When Mg2NiZn3 [#194] is calculated with r²SCAN, from the optical spectrum, the conduction-electron plasma energy is 4.95 eV. We ran r²SCAN, from the optical spectrum on CaLuNi2As2 [#194] and found that its conduction-electron plasma energy is 3.72 eV. We ran r²SCAN, from the optical spectrum on LiMg2Ga3 [#164] and found that its conduction-electron plasma energy is 7.80 eV. When BaMg3Al2 [P6/mmm] (wavelength: 250, thickness: 10) is calculated with PBEsol, from the optical spectrum, the conduction-electron plasma energy is 4.50 eV. We ran PBEsol, from the optical spectrum on SrCd2In [#123] (wavelength: 532, thickness: 10) and found that its conduction-electron plasma energy is 6.51 eV. When Y3ScS2Cl4 [#156] is calculated with r²SCAN+rVV10, from the optical spectrum, the conduction-electron plasma energy is 3.12 eV. We ran r²SCAN, from the optical spectrum on NaCa2Mg5Pd2 [#127] and found that its conduction-electron plasma energy is 4.66 eV. We ran PBEsol, from the optical spectrum on BaSb4Te3 [P4/mmm] (wavelength: 633, thickness: 10) and found that its conduction-electron plasma energy is 7.96 eV. We ran r²SCAN+rVV10, from the optical spectrum on Au2Tl2Br [#139] and found that its conduction-electron plasma energy is 4.31 eV. We ran r²SCAN+rVV10, from the optical spectrum on NaTi2NbS6 [P-31m] and found that its conduction-electron plasma energy is 3.20 eV. We ran r²SCAN, from the optical spectrum on ordered InTe0.5S0.5 [#166] and found that its conduction-electron plasma energy is 5.97 eV. We ran r²SCAN, from the optical spectrum on Cu16Si11O24 [#81] (wavelength: 633, thickness: 10) and found that its conduction-electron plasma energy is 2.14 eV. When LiRhSn4 [#140] is calculated with r²SCAN, from the optical spectrum, the conduction-electron plasma energy is 3.40 eV. We ran PBEsol, from the optical spectrum on Ti3ZnC [Pm-3m] (wavelength: 633, thickness: 10) and found that its conduction-electron plasma energy is 3.41 eV. When D022 TaPd3 [I4/mmm] is calculated with r²SCAN, from the optical spectrum, the conduction-electron plasma energy is 4.55 eV. When SrSbI [P4/nmm] is calculated with r²SCAN+rVV10, from the optical spectrum, the conduction-electron plasma energy is 4.46 eV.